Computed values

LiSnS<sub>2</sub> (space group R-3m, #166)
functional: LDA
density of states within about 0.4 eV of the Fermi energy: 0.353 states/eV per atom

SrFeO2Cl (space group C2/m), neutral Fe vacancy, 30-atom cell, from the pure elements
functional: r2SCAN+rVV10
remark: not the ground state; doubtful: it includes the strain energy of another functional's geometry
formation energy: 4.25 eV

ordered Hg<sub>0.5</sub>Zn<sub>0.5</sub>Te (space group P6<sub>3</sub>mc, #186), Ga incorporated on the Zn sublattice, 1 out of 8
functional: PBEsol
remark: doubtful
total magnetization of the cell: 0.476 μ_B
largest on-site spin moment: 0.070 μ_B

Hf<sub>3</sub>RhCu<sub>2</sub>Al<sub>3</sub> (space group P31m, #157), Ru incorporated on the Rh sublattice, 1 out of 6
functional: PET-OMat-S (machine-learned potential)
ΔE<sub>sub</sub>: 0.78 eV

Cu8Zn2GaGe (space group P-1)
functional: optPBE-vdW
density of states within about 0.4 eV of the Fermi energy: 0.265 states/eV per atom

ScIn<sub>2</sub>AlN<sub>4</sub> (space group I-4, #82)
functional: PBEsol
computed E<sub>g</sub>: 1.68 eV

La3CuSnS7 (space group P63)
functional: DD-RSH-CAM
computed widest band gap in the vicinity of the Fermi level: 3.362 eV
computed gap between the highest occupied and lowest unoccupied levels: 3.362 eV

Zn<sub>2</sub>SiGeP<sub>4</sub> (space group I-4, #82)
functional: LDA
aggregate compressional wave velocity V<sub>P</sub>: 6.560 km s⁻¹
aggregate shear-wave velocity V<sub>S</sub>: 3.813 km s⁻¹
elastic Debye temperature θ<sub>D</sub>: 474.2 K